monoclinic Ca₅Se₆Sr (C2/m, monoclinic); DFT (PBEsol); calculated smallest valence-to-conduction band gap at the same k-point: 2.624 eV